When Pb5Zr4TiO15 (Cm) is calculated with r²SCAN, the E<sub>form</sub> is -2.67 eV/atom. We ran r2SCAN+U on Cr<sub>3</sub>BO<sub>6</sub> (Pnma) and found that its E<sub>form</sub> is -2.44 eV/atom. When antifluorite Li<sub>2</sub>Se (Fm-3m) is calculated with r²SCAN, the E<sub>form</sub> is -1.43 eV/atom. Experiment gives Li2Se (Fm-3m) a formation enthalpy of -417 kJ/mol (CaF2 structure (C1), 298 K). When monoclinic AgSCN is calculated with r²SCAN, the E<sub>form</sub> is 0.21 eV/atom. As measured, it has a formation enthalpy of 21 kcal/mol (thiocyanate, 298 K). We ran r²SCAN on BeS (P6<sub>3</sub>mc) and found that its E<sub>form</sub> is -1.22 eV/atom. In the lab, BeS (F-43m) shows a formation enthalpy of -238 kJ/mol (298 K). We ran r2SCAN+U on RbFe(SO<sub>4</sub>)<sub>2</sub> (P-3) and found that its E<sub>form</sub> is -1.80 eV/atom. When ScGaTeO<sub>6</sub> (P-31c) is calculated with r²SCAN, the E<sub>form</sub> is -2.16 eV/atom. We ran r²SCAN on RbCa(CO<sub>3</sub>)F (P-62m) and found that its E<sub>form</sub> is -2.62 eV/atom.